Computed values

[transition-state theory on rev-vdW-DF2//r2SCAN+rVV10] bare W(110) slab, Mo(CO)6 adsorbed on a full inhibitor layer of (dimethylamino)dimethyl(octyl)silane (bound by SiMe2(nOct)(NMe2) → SiC11H26N* + CH3*; 1.3 per nm²), less one molecule per cell,, 1.48 nm² cell, gas at 10 Pa (remark: not checked against measurements; with estimated vibrations): log₁₀ of the equilibrium fractional surface coverage of the undissociated molecule at 250 °C, reactions excluded = -10.5